Calculated properties

compound, symmetry, functional, density of states within about 0.4 eV of the Fermi level [states/eV per atom]
Hf4Ni7Ge6, #229, r²SCAN, 0.723